Computed values

| Crystal | Symmetry | Case | Functional | Volume [Å³/atom] |
|---|---|---|---|---|
| Ta2Nb2WC5 | R-3m | +2% biaxial strain in the (0001) plane | PET-MAD-S 1.6 (machine-learned potential) | 11.3 |
| YRu3Si2 | P6/mmm | -0.5% biaxial strain in the (11-20) plane | PBEsol | 15.6 |